Task: estimate the r2SCAN meta-GGA result for tetragonal niobium tetratelluride (P4/mcc, tetragonal).
Answer: Hill shear modulus 24.04 GPa, polycrystalline Young's modulus (Hill) 59.61 GPa, C11 85.29 GPa, C12 17.27 GPa, C13 11.35 GPa and C33 93.25 GPa

Q: What does LDA (VWN)+SOC give for cubic V₂MoRu (Fm3̄m, cubic) (under 3 GPa)?
A: The DOS near E_F (about ±0.2 eV) is 0.550 states/eV per atom.

Task: estimate the r2SCAN meta-GGA result for cubic strontium hafnate.
Answer: CBM effective mass 0.50 mₑ

Task: estimate the PET-OMAD-S (machine-learned potential) result for orthorhombic YSc₂N₃ (Immm, orthorhombic).
Answer: Hill shear modulus 140.9 GPa, polycrystalline Young's modulus (Hill) 338.3 GPa, Voigt-Reuss-Hill Poisson ratio ν_VRH 0.200, polycrystalline longitudinal sound velocity 8.666 km s⁻¹, transverse elastic wave velocity in the polycrystal 5.307 km s⁻¹ and Debye temperature from elastic wave velocities 757.5 K